Simulation summary

compound; space group; theory; remark; CBM effective mass [m₀]
SnSi5; P3m1; DFT-r2SCAN; doubtful: the gap is so narrow that the bands may be inverted; 0.29
ScAlO3; Cm; DFT-r2SCAN; -; 2.00
Zn4Sn2SiGeN8; P1, no. 1; revTPSS; -; 0.14
ZrCl4 (zirconium chloride); P2/c, no. 13; DFT (LDA); -; 2.21